DFT results

Ba2V5O9 in P4/mmm | r2SCAN | modulus of rigidity (G) 112 GPa | tensile modulus 278 GPa
ZrHf12N7 in R-3 | PBEsol | modulus of rigidity (G) 79 GPa | tensile modulus 207 GPa
Rh2NiLa2 in Cmce | r2SCAN | modulus of rigidity (G) 12 GPa | tensile modulus 34 GPa
LiSrSb in Pnma | r2SCAN | modulus of rigidity (G) 28 GPa | tensile modulus 66 GPa
InPd7Ge2 in I4/mmm | r2SCAN | modulus of rigidity (G) 49 GPa | tensile modulus 133 GPa
AcNaS2 in I4_1/amd | r²SCAN+rVV10 | modulus of rigidity (G) 25 GPa | tensile modulus 64 GPa
Mo2O5 in I-4 | r2SCAN | modulus of rigidity (G) 69 GPa | tensile modulus 181 GPa
AlGaTe3 in Cc | r²SCAN+rVV10 | modulus of rigidity (G) 19 GPa | tensile modulus 48 GPa
ZrSb2 in Pnnm | r2SCAN | modulus of rigidity (G) 54 GPa | tensile modulus 134 GPa
CuNi2Y2 in Immm | r2SCAN | modulus of rigidity (G) 27 GPa | tensile modulus 74 GPa
AlGaO3 in R32 | r²SCAN+rVV10 | modulus of rigidity (G) 131 GPa | tensile modulus 335 GPa
TaNi2 in Fd-3m, no spin | r2SCAN | modulus of rigidity (G) 106 GPa | tensile modulus 277 GPa
Al4MgSc5 in P4/mmm | r2SCAN | modulus of rigidity (G) 44 GPa | tensile modulus 110 GPa
Lu17Al6WO36 in P1 | r2SCAN | modulus of rigidity (G) 78 GPa | tensile modulus 204 GPa
MnFeSi in Pnma | r2SCAN | modulus of rigidity (G) 83 GPa | tensile modulus 214 GPa
Zr3GeC in Cmcm | r2SCAN | modulus of rigidity (G) 95 GPa | tensile modulus 236 GPa
CuBa2O4 in I4/mmm | r2SCAN | modulus of rigidity (G) 48 GPa | tensile modulus 123 GPa
Fe2LuBC in Cmcm | r2SCAN | modulus of rigidity (G) 107 GPa | tensile modulus 268 GPa
TlSn2Se3 in Immm | r²SCAN+rVV10 | modulus of rigidity (G) 17 GPa | tensile modulus 47 GPa
AlHf4C2N in P6_3/mmc | r2SCAN | modulus of rigidity (G) 144 GPa | tensile modulus 345 GPa
Zn5Pd5Y2 in Pmmm | r2SCAN | modulus of rigidity (G) 45 GPa | tensile modulus 121 GPa
Heusler AlTiPd2 | r2SCAN | modulus of rigidity (G) 32 GPa | tensile modulus 91 GPa
PtMn3O8 in R-3m | r²SCAN+U+rVV10 | modulus of rigidity (G) 51 GPa | tensile modulus 125 GPa
Mn5GeSi2 in Amm2 | r2SCAN | modulus of rigidity (G) 81 GPa | tensile modulus 204 GPa